crystal	symmetry	system	experiment	functional	remark	result
ZrNi<sub>4</sub>Sn	F-43m, cubic	(100) face	-	RPBE	-	E<sub>ads</sub>(O) from RPBE -0.59 eV; E<sub>ads</sub> of CO (RPBE) -1.38 eV; RPBE adsorption energy of O relative to that of CO 0.79 eV
Ag<sub>2</sub>SnTe<sub>2</sub>S	Cmc2<sub>1</sub>, orthorhombic	(100) face	-	DFT-r2SCAN	on (100), next to S and Sn	DFT-r2SCAN reaction barrier for H<sub>2</sub> dissociation starting from the free molecule and clean surface 1.349 eV; r2SCAN dissociative adsorption energy of H<sub>2</sub> (adjacent fragments) 0.88 eV; r2SCAN saddle-point energy for H<sub>2</sub> dissociation 1.35 eV
LaCu<sub>8</sub>Al<sub>4</sub>	I4/mmm, tetragonal	-	-	DFT-r2SCAN	-	V/N 14 Å^3/atom
Pb<sub>3</sub>Bi<sub>2</sub>Te<sub>6</sub>	R-3m, rhombohedral	-	-	r2SCAN+rVV10	-	V/N 35 Å^3/atom
Mn<sub>6</sub>FeSnN<sub>2</sub>	P4/mmm, tetragonal	-	-	DFT-r2SCAN	-	calculated density 6.86 g/cc; energy above the convex hull of competing phases 23 meV atom⁻¹; cohesive energy 3.98 eV atom⁻¹; total density of states (TDOS) at E<sub>F</sub> 0.35 per eV per atom
Mg<sub>2</sub>Pd<sub>5</sub>Te	Pbam, orthorhombic	-	-	DFT-r2SCAN	-	formation energy per atom -0.6 eV atom⁻¹
Zn3In2Te6	R3	-	-	r2SCAN+rVV10	-	calculated density 5.69 g/cc; energy above the convex hull of competing phases 18 meV atom⁻¹; cohesive energy 2.76 eV atom⁻¹
rock-salt EuO	-	-	formation enthalpy -592 kJ/mol, or -3.068 eV/atom (298 K)	DFT-r2SCAN	-	formation energy per atom -3.0 eV atom⁻¹
CaSb<sub>4</sub>Te<sub>7</sub>	P-3m1, trigonal	(10-13) face	-	r2SCAN+rVV10	-	surface energy σ 0.4 J m-2
BaIrAgH<sub>6</sub>	F-43m, cubic	-	-	DFT-PBEsol	-	formation energy per atom -0.3 eV atom⁻¹
InSn<sub>2</sub>As	I-42d, tetragonal	(211) face	-	r2SCAN+rVV10	-	surface energy σ 0.7 J m-2
Mg<sub>2</sub>As<sub>2</sub>O<sub>7</sub>	C2, monoclinic	-	-	DFT-HSE06	-	theoretical band gap E<sub>g</sub> 5.5 eV